DFT results

At the DFT (r2SCAN) level, a (110)-oriented CdO surface (Pm-3n, cubic) (film thickness 8.8 Å) shows a conduction band minimum below the vacuum level of 4.7 eV.
According to rVV10, Hf$_{3}$SnSe$_{6}$Te$_{2}$ (Cm, monoclinic) has a ΔE$_{f}$ of -0.9 eV atom⁻¹.